{"formula": "SnGeSi", "sg": "C2/m", "xc": "DFT-LDA", "mean atomic volume [Å³ per atom]": 24.3}